Computed values

c-elemental silicon, pair made of C at a substitutional site and the F interstitial
functional: r2SCAN
pair binding energy ((C_Si–F_i)[+] formed from C_Si[0] + F_i[+], isolated defects minus complex): 0.43 eV
pair binding energy ((C_Si–F_i)[-] formed from C_Si[0] + F_i[-], isolated defects minus complex): 0.33 eV

alpha-Al2O3 (R-3c), Ge on Al's site next to a vacancy of O
functional: HSE06
remark: Ge_Al–v_O(-3) can rearrange into a lower defect; Ge_Al–v_O can rearrange into a lower defect; some electrons of Ge_Al(-3) may be the host's own
pair binding energy (n-type limit, E_F = E_c, isolated defects minus complex): 2.91 eV